Computed values

formula  symmetry  theory  remark  E_mix (ref. NbN and NbC, both P63/mmc) [meV/atom]
Nb₂CN  Pnnm  GGA-PBEsol  doubtful: it includes the strain energy of another functional's geometry  -17.68
Nb8CN7  P-3m1  GGA-PBEsol  doubtful: it includes the strain energy of another functional's geometry  -14.88